DFT results

## bare Mo(110) slab, C atom (in CH3; bonded to 3 H, and to 3 Mo of the surface) of reacted AlMe2(OiPr) (split into C4H10AlO (on Mo) and CH3 (on Mo)), at a coverage of 0.89/nm²
PBEsol ΔSCF on r²SCAN+rVV10 geometries results
remark: its lab check passed, but had no case like this; other products may be lower
core-level C 1s binding energy (from the Fermi level, calibrated to one measured line): 284.37 eV

## monoclinic IGZO (InGaZnO4) (No. 10), vacant Zn site adjacent to Si incorporated on the Ga sublattice, no cation disorder, lowest-energy defect geometry at each charge
hybrid DFT (HSE06) results
remark: not checked against measurements
change in formation energy at a hydrostatic volume change of -1.5% (charge -1, Fermi level at the valence band top): -69 meV
change in formation energy at a hydrostatic volume change of +1.5% (charge -1, Fermi level at the valence band top): 42 meV
change in formation energy at -2% biaxial strain in the (001) plane (charge -1, Fermi level at the valence band top): -78 meV
change in formation energy at +2% biaxial strain in the (001) plane (charge -1, Fermi level at the valence band top): -20 meV
change in formation energy at -1% strain under uniaxial stress along [100] (charge -1, Fermi level at the valence band top): 16 meV
change in formation energy at +1% strain under uniaxial stress along [100] (charge -1, Fermi level at the valence band top): -21 meV

## scandium- and tantalum-codoped Hf0.5Zr0.5O2, space group Pbcn (No. 60), cation-site fractions 6.25% Sc and 6.25% Ta, zero external stress, random alloy modelled by one Hf14Zr14Sc2Ta2O64 SQS
r²SCAN+rVV10 results
effective coordination number of Sc: 5.9
mean bond length of Sc: 2.107 Å
effective coordination number of Hf: 5.8
mean bond length of Hf: 2.079 Å
effective coordination number of Zr: 5.8
mean bond length of Zr: 2.094 Å

## amorphous indium gallium zinc oxide with an atomic ratio of In:Ga:Zn = 4:1:1, Ga atom (with a share of the trapped electrons; neighbours O at 1.91, 1.91 and 1.92 Å; nearest metal Zn at 2.44 Å; 2.84 Å from the defect) at interstitial H (charge -1; as a hydroxyl; nearest metals Zn at 2.3 Å, Ga at 2.5 Å, In at 2.5 Å, Zn at 2.7 Å and Ga at 2.8 Å)
r²SCAN ΔSCF results
remark: not checked against measurements; a learned potential made the glass; it may ionize in a larger cell; metals trap two of the electrons, and in HSE06 such forms are almost never as stable as charge +1; without the cell's charged background, about 0.2 eV higher per unit of positive charge
core-level Ga 2p binding-energy shift (relative to its element's mean in the defect-free film): -0.75 eV

## an isolated pair of neutral He and Mg atoms, lowest electronic state found, classical scattering by the repulsive part of the potential, by centre-of-mass energy
scalar-relativistic ωB97M-V results
remark: not checked against measurements
momentum-transfer cross section (at 100 eV): 1.08 Å²
momentum-transfer cross section (at 300 eV): 0.407 Å²
momentum-transfer cross section (at 1000 eV): 0.122 Å²
momentum-transfer cross section (at 3000 eV): 0.0347 Å²

## hexagonal ruthenium (Ru) (No. 194), atomic oxygen adsorbed on the (0001) surface, unreconstructed, with the B step (close-packed, with a triangular microfacet), on the vicinal (01-19) surface with terraces 10.5 Å wide on average, between A and B steps in turn, one O per 8.1 Å of step, with O at the step, in an hcp hollow, bonded to 2 Ru of the terrace and 1 Ru of the step's edge
DFT-PBEsol results
height above the unrelaxed step edge: 1.13 Å
offset from the unrelaxed step edge towards the lower terrace: -1.57 Å
shortest O-Ru distance: 1.99 Å

## polar orthorhombic (Pca21) HfO2, (011) film at -1% biaxial strain, uniform polarization reversal through the tetragonal structure
DFT-PBEsol results
remark: not checked against measurements
switching barrier: 77.4 meV per formula unit
spontaneous polarization (half the charge switched along c): 56.5 μC/cm²

## reaction Pt(CH3)3(Cp)* → Pt(cyclo[CCHCHCHCH])(CH3)3* + H* on Si-terminated PtSi(011) (axes b < a < c)
optB88-vdW//rev-vdW-DF2 results
remark: the same calculation in rev-vdW-DF2 missed its lab check
activation barrier from the adsorbed reactant: 0.68 eV
energy of the transition state relative to the gas-phase reactant: -0.23 eV

## atomic N adsorbed on Si-terminated tetragonal MoSi2(112)
r²SCAN+rVV10//rev-vdW-DF2 results
remark: the same calculation in rev-vdW-DF2 missed its lab check; the surface itself rearranges
formation energy (against NH3(g) and H2(g)): -0.03 eV

## hexagonal palladium silicide (Pd2Si) (No. 189), (10-10) surface, outer planes as cut: Si/Pd/Pd/Si at depths of 0.0/0.3/1.5/1.9 Å
rev-vdW-DF2 results
remark: not checked against measurements
surface energy (at mid-range chemical potentials): 2.1 J/m²
surface energy (Si-poor limit): 2.3 J/m²
surface energy (Si-rich limit): 1.9 J/m²

## gas-phase dissociation SeCl(NEtMe) → SeCl + NEtMe
CCSD(T)//ωB97X-D3(BJ) results
remark: not checked against measurements
bond dissociation energy at 0 K: 2.39 eV

## the gas-phase dissociation CHBrI2⁺ (rearranged) → CHBrI + I⁺
ωB97M-V//ωB97X-D3(BJ) results
remark: not checked against measurements
dissociation energy at 0 K: 3.02 eV

## interstitial C solute at the asymmetric 52.2° Σ75 (3 -4 0)/(2 -11 10) boundary in fcc Ir, site at rank 1 of 160 in descending stability according to a machine-learned interatomic potential, solute atoms per area 0.9 nm⁻²
PBEsol + Landauer transport results
remark: the same calculation in r2SCAN missed its lab check on pure metals' clean boundaries
specific resistance added to the clean boundary's: 0.021 fΩ m²
specific resistance: 0.594 fΩ m²
mean electron reflection probability (incident from the (3 -4 0) grain): 55.2 %
mean electron reflection probability (incident from the (2 -11 10) grain): 54.5 %
Landauer conductance per area: 0.9234 ×10¹⁵ S/m²

## the gas-phase ligand exchange ZnCl2 + AlI3 → ZnClI + AlClI2
ωB97M-V//ωB97X-D3(BJ) results
remark: not checked against measurements
reaction enthalpy at 298 K: -34.8 kJ/mol
Gibbs energy of reaction at 100 °C and 1 bar: -41.1 kJ/mol
Gibbs energy of reaction at 200 °C and 1 bar: -42.8 kJ/mol
Gibbs energy of reaction at 300 °C and 1 bar: -44.6 kJ/mol
Gibbs energy of reaction at 400 °C and 1 bar: -46.4 kJ/mol

## a 3-layer stack of InSe in AbbA CaaC AbbA stacking, sites lettered from the bottom, anions in capitals
HSE06 on r²SCAN+rVV10 geometries results
remark: not checked against measurements
valence band maximum relative to the vacuum above (at 0.13 of the way from Γ to M): -6.002 eV
share of the valence band maximum on layer 1 from the bottom: 25 %
share of the valence band maximum on layer 2 from the bottom: 49 %
share of the valence band maximum on layer 3 from the bottom: 25 %
conduction band minimum relative to the vacuum above (at Γ): -4.370 eV
share of the conduction band minimum on layer 1 from the bottom: 30 %

## amorphous SiO2 network, one Ne atom, most stable location in one simulation box, center-to-nearest-atom distance in undisturbed glass: 2.82 Å, shortest contact: Ne···O 2.84 Å
rev-vdW-DF2 on r²SCAN+rVV10 geometries results
remark: not checked against measurements; a learned potential made the glass
solution energy (from the free gas, negative if bound): -0.07 eV

## amorphous Si3N4 with surface densities of 4.3 NH2 and 4.3 NH per nm², reaction ZrCp(NMe2)3 → ZrC11H23N3* (in which the surface's N-Si bond parts; ZrCp(NMe2)3 = (cyclopentadienyl)tris(dimethylamido)zirconium), 1.16 nm² supercell
r²SCAN+rVV10 results
remark: one patch of a glass that a learned potential made; the slab has a lower form
Bader charge of the reacting Si atom at the transition state: 3.06 e

## hexagonal titanium silicon carbide (Ti3SiC2) (No. 194), Si diffusion via vacancies, self-diffusion
RPBE on r²SCAN geometries results
remark: the same calculation in r2SCAN missed its lab check; diffusion in real samples may be far faster
activation energy of diffusion with equilibrium vacancies (against bulk Si): 2.62 eV

## wurtzite ZnO (P63mc), interstitial Zn, in its lowest form at each charge
DD-r²SCAN results
remark: not checked against measurements
lowest principal value of the elastic dipole (positive if it expands the crystal) (charge +2, Fermi level at the valence band top): 9.7 eV
middle principal value of the elastic dipole (positive if it expands the crystal) (charge +2, Fermi level at the valence band top): 14.5 eV
highest principal value of the elastic dipole (positive if it expands the crystal) (charge +2, Fermi level at the valence band top): 14.5 eV

## (010)-oriented α-phase MoO3 (initially adsorbate-free) with 2 F substituted per O removed, at 7.0 O removed per nm², 1.29 nm² surface cell
r²SCAN+rVV10 results
remark: a rebuilt layer, which a real surface needn't reach; from a provisional projection; the slab may be too thin
mean F-Mo ICOHP (added F bonded to 1 Mo): -5.65 eV
mean F-Mo bond order ICOBI (added F bonded to 1 Mo): 0.71

## electron-induced loss of a singly charged chlorine cation from gas-phase MoCl5(NCO) leaving neutral MoCl4(NCO) and 2 free electrons
r²SCAN-D4//ωB97X-D3(BJ) results
remark: not checked against measurements
thermochemical threshold energy at 0 K: 14.83 eV

## the aqueous cleavage of the Si-Si bond of SiH2(OH)-SiH2PH2 (a cluster model of phosphorus-doped silicon) by HF, 3 further explicit waters, etchant at 1 mol/L, associative path
LC-ωPBE-D3(BJ)/SMD//B3LYP-D4 results
remark: this method missed its lab check
Gibbs energy of the reactant complex relative to the separated reactants (25 °C): 22.8 kJ/mol
Gibbs energy of the first transition state relative to the separated reactants (Si-F forms and H transfer, 25 °C): 63.7 kJ/mol
Gibbs energy of the intermediate relative to the separated reactants (adduct, 25 °C): 55.7 kJ/mol
Gibbs energy of the second transition state relative to the separated reactants (Si-Si breaks and 2 H transfers, 25 °C): 101.7 kJ/mol
Gibbs energy of the product complex relative to the separated reactants (25 °C): -81.9 kJ/mol

## the gas-phase reaction InEt3 + H2O → InEt2(OH) + C2H6
ωB97M(2)//PBE0-D3(BJ) results
remark: not checked against measurements
reaction enthalpy at 298 K: -82.1 kJ/mol

## gas-phase EI fragmentation SbH2(SH) + e⁻ → [SbH(SH)]⁺ + H + 2e⁻
CCSD(T)//ωB97X-D3(BJ) results
remark: not checked against measurements
thermochemical threshold energy at 0 K: 10.40 eV